Calculated properties

When the (100) surface of HfNiGe2 (Pmn21) (7.8 Å film) is calculated with GGA-PBEsol, the surface formation energy is 1.46 J m⁻². When a (110) film of Fe2Ge (about 11 Å thick, with Co for the outermost Fe) is calculated with GGA-PBEsol, the N(E) within ~0.2 eV of EF is 0.975 states/eV per atom, the degree of spin polarisation around EF is -50.81 % and the largest local spin magnetic moment μ_spin is 2.282 μ_B.